Task: estimate the DFT (PBEsol) result for titanium replacing magnesium in MgGeAs2 (No. 122) (1 of 8 replaced).
Answer: calculated energy separation between the highest filled and lowest empty states 0.000 eV

Q: What does DSH give for a neutral nitrogen interstitial in AlB2N3 (No. 6) (48-atom supercell)?
A: The calculated energy separation between the highest filled and lowest empty states is 3.817 eV, the total spin moment per cell is 1 μ_B and the largest local magnetic moment (spin contribution) is 0.448 μ_B.

Task: estimate the rev-vdW-DF2 result for nevskite (BiSe) (P-3m1).
Answer: calculated energy separation between the highest filled and lowest empty states 0.000 eV

Task: estimate the SOGGA result for a neutral vacant antimony site (next to 2 Al and 2 Ga) in Ga4Al2P3Sb3 (No. 6) (24-atom supercell).
Answer: calculated energy separation between the highest filled and lowest empty states 0.000 eV

Task: estimate the DFT-LDA result for a neutral vacant mercury site (site 4 of 5) in Hg5ZnTe6 (No. 156) (48-atom supercell).
Answer: calculated energy separation between the highest filled and lowest empty states 0.000 eV

Task: estimate the r2SCAN meta-GGA result for ordered GaP0.625Sb0.375 (No. 6).
Answer: calculated energy separation between the highest filled and lowest empty states 0.196 eV

Task: estimate the r2SCAN meta-GGA result for SrCaSi (No. 157).
Answer: calculated energy separation between the highest filled and lowest empty states 0.019 eV

Q: What does HSE06 hybrid DFT give for titanium replacing gallium in Ga3VO7 (No. 160) (1 of 9 replaced)?
A: The calculated energy separation between the highest filled and lowest empty states is 2.657 eV, the total spin moment per cell is 1 μ_B and the largest local magnetic moment (spin contribution) is 0.925 μ_B.

Q: What does DSH give for Ti substituting for Sc in Lu2ScAlO6 (C2/m) (1 in 4)?
A: The calculated energy separation between the highest filled and lowest empty states is 4.496 eV, the total spin moment per cell is 1 μ_B and the largest local magnetic moment (spin contribution) is 0.768 μ_B.

Q: What does SCAN+rVV10 give for iridium replacing silver in chalcopyrite AgInSe2 (1 of 8 replaced) (remark: doubtful: the moment doesn't fit the electron count, so bands are partly filled on this k-mesh)?
A: The calculated energy separation between the highest filled and lowest empty states is 0.000 eV.

Q: What does r2SCAN meta-GGA give for bromine replacing sulfur in Cu2ZnGeS2Te2 (No. 5) (1 of 8 replaced)?
A: The calculated energy separation between the highest filled and lowest empty states is 0.045 eV.

Q: What does HSE06 hybrid DFT give for a neutral indium-on-arsenic antisite (site 2 of 2) in In3P2As (No. 6) (24-atom supercell)?
A: The calculated energy separation between the highest filled and lowest empty states is 0.000 eV.

Task: estimate the HISS result for Bi substituting for Sn in CdGa2SnO6 (C2/c) (1 in 4).
Answer: calculated energy separation between the highest filled and lowest empty states 1.317 eV, total spin moment per cell 1 μ_B and largest local magnetic moment (spin contribution) 0.241 μ_B

Task: estimate the PBE0 result for tellurium replacing bromine (1-fold site) in MgInBr3 (No. 62) (4.17% Te-doped).
Answer: calculated energy separation between the highest filled and lowest empty states 1.363 eV, total spin moment per cell 1 μ_B and largest local magnetic moment (spin contribution) 0.308 μ_B

Q: What does DFT (PBEsol) give for Au substituting for Pb in pyrite-type PbO2 (Pa-3) (1 in 8)?
A: The calculated energy separation between the highest filled and lowest empty states is 0.000 eV.

Task: estimate the BEEF-vdW result for Sb substituting for Ni in La2NiRuO6 (P21/c) (1 in 4) (remark: doubtful: the moment doesn't fit the electron count, so bands are partly filled on this k-mesh).
Answer: calculated energy separation between the highest filled and lowest empty states 0.000 eV

Q: What does HSE06 hybrid DFT give for rhenium replacing tin in rocksalt SnSe (No. 225) (1 of 16 replaced) (remark: doubtful: the moment doesn't fit the electron count, so bands are partly filled on this k-mesh)?
A: The calculated energy separation between the highest filled and lowest empty states is 0.000 eV, the total spin moment per cell is 4.25 μ_B and the largest local magnetic moment (spin contribution) is 2.755 μ_B.

Task: estimate the HSE06 hybrid DFT result for a neutral Rb interstitial in Rb2OsF2Cl4 (C2/m) (36-atom cell).
Answer: calculated energy separation between the highest filled and lowest empty states 0.032 eV, total spin moment per cell 7 μ_B and largest local magnetic moment (spin contribution) 1.171 μ_B

Q: What does HSE06+D3(BJ) give for a neutral vacant hydrogen site (site 1 of 2) in CaP2O4H4 (No. 15) (66-atom supercell)?
A: The calculated energy separation between the highest filled and lowest empty states is 2.963 eV, the total spin moment per cell is 1 μ_B and the largest local magnetic moment (spin contribution) is 0.124 μ_B.

Task: estimate the DFT-LDA result for a neutral Te-on-Ga antisite (site 4 of 4) in Ga4TeS3 (P3m1) (32-atom cell).
Answer: calculated energy separation between the highest filled and lowest empty states 0.000 eV

Task: estimate the DD-RSH-CAM result for iron replacing tungsten in tetragonal WO3 (No. 130) (1 of 8 replaced).
Answer: calculated energy separation between the highest filled and lowest empty states 0.912 eV, total spin moment per cell 8 μ_B and largest local magnetic moment (spin contribution) 4.006 μ_B

Q: What does WC give for CsCdVCl6 (No. 149)?
A: The calculated energy separation between the highest filled and lowest empty states is 0.000 eV.

Task: estimate the HSE06 hybrid DFT result for vanadium replacing gallium (site 2 of 2) in γ-GaSe (25% V-doped).
Answer: calculated energy separation between the highest filled and lowest empty states 0.057 eV, total spin moment per cell 2 μ_B and largest local magnetic moment (spin contribution) 2.140 μ_B

Task: estimate the DD-PBE0 result for Er substituting for Sc in ScAl4N5 (I-4m2) (1 in 5).
Answer: calculated energy separation between the highest filled and lowest empty states 4.213 eV, total spin moment per cell 3 μ_B and largest local magnetic moment (spin contribution) 2.969 μ_B

Task: estimate the r2SCAN meta-GGA result for CuHgInTe3 (No. 8).
Answer: calculated energy separation between the highest filled and lowest empty states 0.000 eV

Task: estimate the r2SCAN+SOC result for Sn2Ge2BSi7 (No. 8) (well-separated dopants).
Answer: calculated energy separation between the highest filled and lowest empty states 0.000 eV

Task: estimate the HSE06 hybrid DFT result for arsenic replacing bismuth in BaAgBi (No. 194) (1 of 8 replaced).
Answer: calculated energy separation between the highest filled and lowest empty states 0.000 eV

Task: estimate the HISS result for nitrogen replacing oxygen in KScO2 (No. 194) (1 of 16 replaced).
Answer: calculated energy separation between the highest filled and lowest empty states 3.083 eV, total spin moment per cell 1 μ_B and largest local magnetic moment (spin contribution) 0.750 μ_B

Q: What does DFT-LDA give for a neutral vacant mercury site (site 3 of 7) in Hg7SeTe6 (No. 8) (42-atom supercell)?
A: The calculated energy separation between the highest filled and lowest empty states is 0.000 eV.

Task: estimate the DFT (PBEsol) result for In3Ga4As7 (P1).
Answer: calculated energy separation between the highest filled and lowest empty states 0.000 eV

Task: estimate the DFT (PBEsol) result for iron replacing silicon in orthorhombic Ba2SiO4 (1 of 4 replaced).
Answer: calculated energy separation between the highest filled and lowest empty states 0.494 eV

Task: estimate the PBEsol+U result for cadmium replacing aluminum (site 1 of 2) in ordered In0.75Al0.25As (No. 6) (1 of 4 replaced).
Answer: calculated energy separation between the highest filled and lowest empty states 0.000 eV